{"compound": "WMo", "space_group": "Imma", "system": "-1.2% uniaxial strain along [010]", "method": "WC", "DOS within ~0.2 eV of E_F [states/eV per atom]": 0.524}
{"compound": "monoclinic Fe₂BSb", "space_group": "P2₁, monoclinic", "method": "DFT-r2SCAN", "DOS within ~0.2 eV of E_F [states/eV per atom]": 0.434, "spin polarization near the Fermi level [%]": -43.47, "largest local spin magnetic moment μ_spin [μ_B]": 2.636}
{"compound": "monoclinic ordered ZrTa₀.₅Nb₀.₅Si₂", "space_group": "P2/m, monoclinic", "system": "+2% (100) biaxial strain", "method": "optB88-vdW", "DOS within ~0.2 eV of E_F [states/eV per atom]": 0.579}
{"compound": "Ni2Cu3Al2", "space_group": "R3m", "system": "-3% biaxial strain in the (0001) plane", "method": "DFT-PBE", "DOS within ~0.2 eV of E_F [states/eV per atom]": 0.489}